Simulation summary

Q: What does LDA give for a freestanding sheet of alpha-germanium selenide [Pnma] (1-layer)?
A: The formation energy from the elements is -0.13 eV atom⁻¹.

Q: What does r²SCAN+SOC give for TiZrHf$_2$O$_8$ [I-4] (remark: doubtful: the cell and its end members may not have kept one structure)?
A: The mixing energy relative to HfZrO$_4$ and HfTiO$_4$ in the I41/a structure is 2.163 meV/atom.

Task: estimate the PBE result for a fluorine-for-nitrogen substitution (site 1 of 2) in Hf$_3$CN$_2$ [C2/c] (site fraction 1/12) (remark: doubtful).
Answer: energy of substitution 0.45 eV

Task: estimate the PET-MAD-S 1.6 (machine-learned potential) result for a neutral vacant zinc site (6-fold site) in Zn$_3$Ti$_3$N [Fd-3m] (28 atoms per supercell, pure elements as reference).
Answer: ΔE$_f$ 1.49 eV